DFT results

Calculations on lithium silver chloride (Li4AgCl5) (R3m, No. 160) (-1% uniaxial strain along [1-100]) with DFT-PBEsol yield a lowest zone-centre optic mode frequency (negative when imaginary) of 20.58 cm-1, an ε_∞ (isotropic average) of 2.811 and a n_avg (long-wavelength limit, mean over directions) of 1.677.